First-principles data

NbTaSi2 (space group No. 25) (-1% uniaxial strain along [001]) was studied in PBE, where its near-Fermi-level density of states (DOS, window half-width ≈ 0.2 eV) equals 0.391 states/eV per atom, its ⟨v_F⟩ equals 6.721 10⁵ m/s, its energy relative to the unstrained structure equals 0.762 meV per atom and its uniaxial stress (tension positive) equals -1.574 GPa.
Within vdW-DF-cx, ZrVWC2 (space group No. 160) (+2.4% biaxial strain in the (0001) plane) (remark: doubtful: the k-mesh, or the interpolation on it, may be too coarse) is found to have a near-Fermi-level density of states (DOS, window half-width ≈ 0.2 eV) of 0.313 states/eV per atom.
Al2PBi (space group No. 160) (on the lattice of Al2PSb) was studied in PBEsol, where its near-Fermi-level density of states (DOS, window half-width ≈ 0.2 eV) equals 0.076 states/eV per atom, its G_H equals 27.94 GPa, its E_Hill equals 73.81 GPa, its C11 equals 108.5 GPa, its C12 equals 50.29 GPa and its C13 equals 42.66 GPa.
In2B (space group No. 58) was studied in PBEsol, where its near-Fermi-level density of states (DOS, window half-width ≈ 0.2 eV) equals 0.331 states/eV per atom.